Calculated properties

r2SCAN run on AsIn (space group F-43m), fully relaxed (110)[001] shear deformation finished: strain energy (at 21% shear strain) = 153.2 meV/atom, strain energy (at 24.5% shear strain) = 210.9 meV/atom, strain energy (at 26.2% shear strain) = 247.0 meV/atom, strain energy (at 27.1% shear strain) = 267.4 meV/atom, strain energy (at 28% shear strain) = 294.3 meV/atom
ωB97M-V//r²SCAN+rVV10 run on clean GaN(000-1)-2×2 with Ga adatoms, neutral Y atom on Ga's site, 1.05 nm² cell (remark: r2SCAN+rVV10 missed its lab check) finished: segregation energy from the sixth atomic layer to the second atomic layer (negative if favourable) = -2.54 eV, segregation energy from the sixth atomic layer to the fourth atomic layer (negative if favourable) = -0.11 eV
DD-RSH-CAM + a hydrogenic model with r²SCAN's band mass run on ordered Mg0.125Zn0.875Se (space group F-43m), point defect Li_i, ordered alloy (remark: a lower state may be missing; this method missed its lab check) finished: transition level above valence band (+1/0) = 3.18 eV, transition level below conduction band (+1/0) = 0.02 eV
DD-RSH-CAM run on ordered Ga0.75Al0.25P (space group P-43m), point defect Sc_Al, ordered alloy finished: distance from the Sc atom to its nearest neighbour, P (charge 0) = 2.51 Å, displacement of the Sc atom from the lattice site (charge 0) = 0.01 Å
r²SCAN ΔSCF on r²SCAN+rVV10 geometries run on β-Si3N4(0001) with 6.0 F and 6.0 NH per nm², C atom (bonded to 3 H and Al; one of 2 alike) of intact adsorbed AlMe2Cl, coverage 0.67 per nm² (remark: its lab check passed, but had no case like this) finished: core-level C 1s binding energy (from the vacuum level of the adsorbate-free surface, calibrated to one measured line) = 288.48 eV
HSE06 at r²SCAN's lattice run on 4H-CSi, Sc_Si–O_i pair, 4H polytype, charge state -3, point group Cs finished: mean distance from O to 3 Si neighbours (for the defect's O) = 1.772 Å
HSE06 on r²SCAN geometries run on indium zinc oxide (amorphous, 2 In per 1 Zn), O atom (bonded to 3 In and 1 Zn; 2.66 Å from the defect) at an O vacancy holding one H (charge +1; as H on metal; the missing O was bonded to 3 In; nearest metals In at 2.1 Å, In at 2.2 Å, In at 2.5 Å, Zn at 3.1 Å and Zn at 3.1 Å) (remark: such values missed their lab check; a learned potential made the glass) finished: quadrupole coupling C_Q of ¹⁷O = 1.30 MHz
HSE06 run on wurtzite GaN (space group P63mc), Fe on Ga's site next to S on N's site, charge 0, spin 2, about Cs symmetry, nucleus: Ga with 4 N at 1.92 to 1.97 Å, 2.88 Å from the atom with the most spin, mean of 2 alike (remark: the isotropic part lacks core polarization) finished: isotropic ⁶⁹Ga hyperfine coupling a = 3.94 MHz, axial ⁶⁹Ga hyperfine coupling b (A∥ = a + 2b) = 0.67 MHz